Task: estimate the DFT (PBEsol) result for a single Rh adatom at a B-type step on Rh(111) with 50% Co in the edge row, at every other site (remark: the added element's arrangement is assumed).
Answer: distance to the closest Rh atom at the foot of the step 2.50 Å, Bader charge at the step's foot -0.07 e and unsigned Hirshfeld atomic spin moment at the foot of the step 0.40 μB